- scandium oxide in R3̄c, uniaxial strain ε = -1% along [0001]: PBEsol lattice constant a 5.335 Å, length of lattice vector c 14.02 Å, density ρ 3.977 g/cm^3, ⟨dNN⟩ 2.059 Å, shortest Sc–neighbor distance in the first coordination shell 2.059 Å, longest Sc bond length in the first coordination shell 2.183 Å; vs experiment: unstrained Sc2O3 (Ia-3): density 3.864 g/cm³ (powder, given as specific gravity)
- LaPb₂TaO₆ in C2/m, (001) biaxial strain, ε = +1.5%: PBEsol lattice constant a 10.19 Å, b-axis length 5.980 Å, length of lattice vector c 6.116 Å, density ρ 8.977 g/cm^3, ⟨dNN⟩ 2.141 Å, shortest O–neighbor distance in the first coordination shell 1.984 Å
- V₄CoB₂Ge in I4/mcm: PBE lattice constant a 5.710 Å, length of lattice vector c 10.91 Å
- CaHfTa₂O₈ in P2, uniaxial strain ε = -0.8% along [001]: PBE lattice constant a 4.988 Å, b-axis length 5.854 Å, length of lattice vector c 5.223 Å, density ρ 7.719 g/cm^3, ⟨dNN⟩ 1.983 Å, shortest Ta–neighbor distance in the first coordination shell 1.895 Å
- GeSi₃C₃Sn in Pm, (010) biaxial strain, ε = -1.6%: LDA lattice constant a 5.541 Å, b-axis length 3.342 Å, length of lattice vector c 5.762 Å, density ρ 4.850 g/cm^3, ⟨dNN⟩ 1.952 Å, shortest Ge–neighbor distance in the first coordination shell 2.251 Å
- Ni₆AuHg in P6̄m2, (112̄0) biaxial strain, ε = +1.5%: PBEsol lattice constant a 5.240 Å, length of lattice vector c 4.279 Å, density ρ 12.42 g/cm^3, ⟨dNN⟩ 2.491 Å, shortest Ni–neighbor distance in the first coordination shell 2.435 Å, longest Ni bond length in the first coordination shell 2.805 Å
- Nd4NiIn in F-43m: PBE lattice constant a 14.00 Å
- MgCdZn₂O₄ in R3m: PBEsol lattice constant a 3.287 Å, length of lattice vector c 32.87 Å, density ρ 5.370 g/cm^3, ⟨dNN⟩ 1.986 Å, shortest Zn–neighbor distance in the first coordination shell 1.957 Å, longest Zn bond length in the first coordination shell 2.003 Å